Computed values

Meep, on r²SCAN with the gap of HSE06 run on Rb2Te3O7 [#2] finished: wire-grid extinction ratio at 193 nm = 31.2 dB, wire-grid transmittance at 193 nm = 31 %
Meep, on r²SCAN+U with the gap of VASP's G0W0 from r²SCAN run on ZnMn2O4 [I41/amd], gap: G0W0, wavelength: 193, period: 100, width: 30, height: 150 finished: wire-grid extinction ratio at 193 nm = 43.8 dB, wire-grid transmittance at 193 nm = 28 %